Calculated properties

compound & space group & experiment & functional & result \\
\hline
thallium lead bismuth oxide (TlPb$_2$BiO$_4$) & P4/nmm & - & r²SCAN+rVV10 & formation energy -1.11 eV/atom \\
Cr3Ge & Pm-3n & density = 7.68 g/cm³ (cubic, theoretical) & DFT-PBE & mass density 7.89 g/cc; ΔE vs. competing phases -109 meV atom⁻¹; cohesion energy 4.13 eV/atom; density of states at the Fermi level 0.79 per eV per atom \\